optB88-vdW predicts that L12-ordered Au3Cu has an avg. Fermi velocity vF of 9.071 10⁵ m/s, a polycrystalline shear modulus in the Voigt-Reuss-Hill approximation of 26.02 GPa, an E_VRH of 73.59 GPa, an elastic stiffness c11 of 164.9 GPa, an elastic stiffness c12 of 131.7 GPa and an elastic stiffness c44 of 35.18 GPa.
SevenNet-l3i5 (machine-learned potential) gives monoclinic HfSi3C2Ge2 (space group Pm) a lowest optical phonon frequency at Γ (imaginary shown as negative) of 57.57 cm-1.